DFT results

TiCoNiAl3 (I4/mmm) was studied in GGA-PBEsol, where its density of states within about 0.4 eV of the Fermi level equals 0.671 states/eV per atom, its spin polarisation near the Fermi level equals -2.46 %, its shear modulus (Hill average) equals 80.50 GPa, its Young's modulus (Hill average) equals 205.3 GPa, its highest zone-centre vibration of the computed cell equals 373.5 cm⁻¹ and its largest spin moment on one atom equals 0.315 μB.
Within r2SCAN+SOC, Ba4Mg4CuAg3 (I4mm) is found to have a density of states within about 0.4 eV of the Fermi level of 0.716 states/eV per atom.
Within rev-vdW-DF2, Ba3SrCu4Sb4 (C2/m) is found to have a density of states within about 0.4 eV of the Fermi level of 0.230 states/eV per atom.
Within r2SCAN+SOC, TiN (titanium(III) nitride) (P6₃/mmc) is found to have a density of states within about 0.4 eV of the Fermi level of 0.439 states/eV per atom.